Simulation summary

## In2BaSb4 (Pnma, No. 62)
r2SCAN's bands fitted to HSE06's (with spin-orbit coupling) results
band gap used in the calculation (HSE06 with spin-orbit coupling): 0.49 eV

## SrLiSb (Pnma, No. 62)
r2SCAN's bands fitted to HSE06's (with spin-orbit coupling) results
band gap used in the calculation (HSE06 with spin-orbit coupling): 1.01 eV

## SnBe2SiSb4 (I-4, No. 82)
r2SCAN's bands fitted to HSE06's (with spin-orbit coupling) results
band gap used in the calculation (HSE06 with spin-orbit coupling): 0.33 eV

## InMg2AgSe4 (Pmn21, No. 31), temperature: 600, bands: hse06, carriers: electrons, doping: 19
r2SCAN's bands fitted to HSE06's (with spin-orbit coupling) results
band gap used in the calculation (HSE06 with spin-orbit coupling): 2.18 eV

## Zn2CdTe3 (Imm2, No. 44), temperature: 900, bands: hse06, carriers: holes, doping: 19
r2SCAN's bands fitted to HSE06's (with spin-orbit coupling) results
band gap used in the calculation (HSE06 with spin-orbit coupling): 1.69 eV

## ZnCdTeSe (R3m, No. 160)
r2SCAN's bands fitted to HSE06's (with spin-orbit coupling) results
band gap used in the calculation (HSE06 with spin-orbit coupling): 1.45 eV

## ordered Bi2Te1.5S1.5 (R3m, No. 160)
r2SCAN's bands fitted to HSE06's (with spin-orbit coupling) results
band gap used in the calculation (HSE06 with spin-orbit coupling): 0.10 eV

## orthorhombic ZnGeN2 (Pna21, No. 33)
r2SCAN's bands fitted to HSE06's (with spin-orbit coupling) results
band gap used in the calculation (HSE06 with spin-orbit coupling): 3.25 eV

## Bi2Te2Se (R-3m, No. 166), temperature: 600, bands: hse06, carriers: holes, doping: 19
r2SCAN's bands fitted to HSE06's (with spin-orbit coupling) results
band gap used in the calculation (HSE06 with spin-orbit coupling): 0.36 eV

## GaZnAgSe3 (C2221, No. 20), temperature: 600, bands: hse06, carriers: electrons, doping: 19
r2SCAN's bands fitted to HSE06's (with spin-orbit coupling) results
band gap used in the calculation (HSE06 with spin-orbit coupling): 1.49 eV

## Y3LaSe6 (P21/m, No. 11)
r2SCAN's bands fitted to HSE06's (with spin-orbit coupling) results
band gap used in the calculation (HSE06 with spin-orbit coupling): 1.35 eV

## ordered CdTe0.5Se0.5 (R3m, No. 160)
r2SCAN's bands fitted to HSE06's (with spin-orbit coupling) results
band gap used in the calculation (HSE06 with spin-orbit coupling): 0.83 eV

## tetradymite (Bi2Te2S) (R-3m, No. 166)
r2SCAN's bands fitted to HSE06's (with spin-orbit coupling) results
band gap used in the calculation (HSE06 with spin-orbit coupling): 0.18 eV

## PtNa2O2 (Immm, No. 71)
r2SCAN's bands fitted to HSE06's (with spin-orbit coupling) results
band gap used in the calculation (HSE06 with spin-orbit coupling): 2.98 eV

## BeZnSi2P4 (I-42m), temperature: 600, bands: hse06, carriers: electrons, doping: 19
r2SCAN's bands fitted to HSE06's (with spin-orbit coupling) results
band gap used in the calculation (HSE06 with spin-orbit coupling): 1.53 eV

## Ag3LaS3 (R-3, No. 148)
r2SCAN's bands fitted to HSE06's (with spin-orbit coupling) results
band gap used in the calculation (HSE06 with spin-orbit coupling): 2.23 eV

## Lu2TeO6 (P42/mnm)
r2SCAN's bands fitted to HSE06's (with spin-orbit coupling) results
band gap used in the calculation (HSE06 with spin-orbit coupling): 4.71 eV

## GaLiTeS (Pna21, No. 33), temperature: 600, bands: hse06, carriers: electrons, doping: 19
r2SCAN's bands fitted to HSE06's (with spin-orbit coupling) results
band gap used in the calculation (HSE06 with spin-orbit coupling): 2.96 eV

## SnPb3Te4 (R-3m, No. 166), temperature: 600, bands: hse06, carriers: holes, doping: 19
r2SCAN's bands fitted to HSE06's (with spin-orbit coupling) results
band gap used in the calculation (HSE06 with spin-orbit coupling): 0.14 eV

## InZn2AgS4 (Pmn21, No. 31), temperature: 900, bands: hse06, carriers: holes, doping: 19
r2SCAN's bands fitted to HSE06's (with spin-orbit coupling) results
band gap used in the calculation (HSE06 with spin-orbit coupling): 2.26 eV

## ordered ZnTe0.5S0.5 (R3m, No. 160)
r2SCAN's bands fitted to HSE06's (with spin-orbit coupling) results
band gap used in the calculation (HSE06 with spin-orbit coupling): 1.00 eV

## MgCu2GeTe4 (I-42m, No. 121), temperature: 900, bands: hse06, carriers: holes, doping: 19
r2SCAN's bands fitted to HSE06's (with spin-orbit coupling) results
band gap used in the calculation (HSE06 with spin-orbit coupling): 0.71 eV

## ordered PbSe0.5S0.5 (R-3m, No. 166)
r2SCAN's bands fitted to HSE06's (with spin-orbit coupling) results
band gap used in the calculation (HSE06 with spin-orbit coupling): 0.24 eV

## SnCu2Tl2Te4 (Fmm2, No. 42)
r2SCAN's bands fitted to HSE06's (with spin-orbit coupling) results
band gap used in the calculation (HSE06 with spin-orbit coupling): 0.58 eV